Computed values

At the PBEsol level, monoclinic N3SiYZn in Cc shows an enthalpy of formation of -1.15 eV per atom.
According to LDA, orthorhombic ordered Ge0.5Si0.5O2 in Cmmm (remark: doubtful: it includes the strain energy of another functional's geometry) has an enthalpy of formation of -2.57 eV per atom.
At the PBE level, trigonal AuGe2SbTe5 in P3m1 shows an enthalpy of formation of -0.04 eV per atom.
At the PBE level, YAgAu3In in R3m (remark: doubtful: it includes the strain energy of another functional's geometry) shows an enthalpy of formation of -0.39 eV per atom.
According to SevenNet-0 (machine-learned potential), rhombohedral perovskite GaLaO3 has an enthalpy of formation of -2.71 eV per atom.
According to PBE+D3(BJ), a 2D slab of rhombohedral ordered In0.5Ga0.5Se in R3m (layer count 1) has an enthalpy of formation of -0.43 eV per atom.
At the AM05 level, monoclinic AsN5P2 in Cm (remark: doubtful: it includes the strain energy of another functional's geometry) shows an enthalpy of formation of 0.04 eV per atom.
According to r2SCAN+rVV10, HfTaTe4 in P2/m (remark: doubtful: it includes the strain energy of another functional's geometry) has an enthalpy of formation of -0.66 eV per atom.
At the PET-MAD-S 1.6 (machine-learned potential) level, monoclinic FTaV in Cm (remark: doubtful: it relaxed to a cell whose proportions differ from the given one's by over 8%) shows an enthalpy of formation of -1.05 eV per atom.
At the SevenNet-0 (machine-learned potential) level, tetragonal Ba2HfO6Ru in P4/mmm (remark: not the ground state) shows an enthalpy of formation of -2.59 eV per atom.
According to PBEsol, orthorhombic MgO5Sn2 in Cmcm has an enthalpy of formation of -1.98 eV per atom.
At the WC level, rhombohedral C3Ge2Si4Sn in R3m (remark: doubtful: it includes the strain energy of another functional's geometry) shows an enthalpy of formation of 0.41 eV per atom.
According to PBEsol, orthorhombic B2CoFe2Ni in Fmm2 (remark: doubtful: it includes the strain energy of another functional's geometry) has an enthalpy of formation of -0.34 eV per atom.
At the LDA level, orthorhombic AsGaIn2P2 in Imm2 shows an enthalpy of formation of -0.26 eV per atom.
According to PBEsol+D3(BJ), monoclinic CO6Si2 in C2 (remark: doubtful: it includes the strain energy of another functional's geometry) has an enthalpy of formation of -2.17 eV per atom.
At the optB88-vdW level, monoclinic O8SiTiZr2 in C2/m shows an enthalpy of formation of -3.32 eV per atom.
At the PBEsol level, cubic CTa in F-43m shows an enthalpy of formation of -0.05 eV per atom. As measured, CTa (Fm-3m) has a formation enthalpy of -143.6 kJ/mol (298 K).
At the PBEsol level, hexagonal Ga4LiY in P-6m2 (remark: doubtful: it includes the strain energy of another functional's geometry) shows an enthalpy of formation of -0.53 eV per atom.
According to r²SCAN, tetragonal ordered Sc0.5Al0.5N in P4/mmm (remark: doubtful: it includes the strain energy of another functional's geometry) has an enthalpy of formation of -1.64 eV per atom.
At the PET-OMat-S (machine-learned potential) level, cubic LuNi4Sb4Y3 in P-43m shows an enthalpy of formation of -0.90 eV per atom.
At the PBEsol level, SrCaHfGeO6 in F-43m shows an enthalpy of formation of -2.93 eV per atom.
At the PBE+D3(BJ) level, trigonal ordered HfSe1.5S0.5 in P-3m1 shows an enthalpy of formation of -1.42 eV per atom.
At the MACE-MPA-0 (machine-learned potential) level, a sheet of Zr4Se4Te3S shows an enthalpy of formation of -1.21 eV per atom.
At the PBE level, Ir3Pd in Pm-3m shows an enthalpy of formation of 0.19 eV per atom.